Simulation summary

an O vacancy near the interface of nitrided SiO2 on the polar faces of 4H-SiC, 4.6 Å into the amorphous SiO2 from interface 1, the Si face, (0001), of 4H-SiC against nitrided SiO2, at a site bonded to 2 Si
functional: HSE06
remark: one site in one model; a metastable level; this method missed its lab check
vertical level above valence band of 4H-SiC (charge +2 to +1): 2.76 eV
relaxation energy after the vertical transition (charge +2 to +1): 2.27 eV
mass-weighted displacement ΔQ between the charge states (+2/+1): 6.2 amu^½ Å